Calculated properties

Calculations on a surface Ta atom (bonded to 10 Ta, and to O of the adsorbate; 0.1 Å above the adsorbate-free surface's top heavy atom; one of 4 alike) beside reacted H2O2 (split into 2 × OH (on Ta)) on uncovered (110) face of tantalum (coverage 0.81 per nm²) with PBEsol ΔSCF on r²SCAN+rVV10 geometries (remark: other products may be lower) yield a Ta 4f7/2 BE (vs. E_F, one-point calibration to experiment) of 22.14 eV and a binding energy offset of the tantalum 4f7/2 photoemission peak from the substrate's own peak of 0.57 eV. Calculations on a surface Ta atom (bonded to 5 N, and to S of the adsorbate; 0.7 Å below the adsorbate-free surface's top heavy atom) beside intact adsorbed H2S on clean, distorted cubic TaN(100) surface (coverage 0.65 per nm²) with PBEsol ΔSCF on r²SCAN+rVV10 geometries (remark: its lab check passed, but had no case like this; the thin slab distorts; the surface is metastable, as it has a lower form; the slab is probably too thin, so it may be 0.4 eV off; its calibration, in a metal, may not carry over; at best metastable, as a reacted form is lower) yield a Ta 4f7/2 BE (vs. E_F, one-point calibration to experiment) of 23.73 eV. With r²SCAN ΔSCF on r²SCAN+rVV10 geometries, we obtain for a Ta atom (in Cl4Ta; bonded to 4 Cl, and to 2 O of the surface) of reacted TaCl5 (split into Cl4Ta (on Hf and O) and Cl (on Hf)) on clean monoclinic HfO2(001) surface (coverage 0.95 per nm²) (remark: its lab check passed, but had no case like this; the surface is metastable, as it has a lower form; its calibration, in a metal, may not carry over; other products may be lower; less sure for a transition metal in a compound) a Ta 4f7/2 core-level binding energy (CLBE, from the surface's pre-adsorption vacuum level, aligned to one measured peak) of 32.30 eV.